| formula | space group | method | remark | energy relative to the P-62m ordering [meV atom⁻¹] |
|---|---|---|---|---|
| NbMoC2 | #187 | HSEsol | doubtful: it includes the strain energy of another functional's geometry | -17.23 |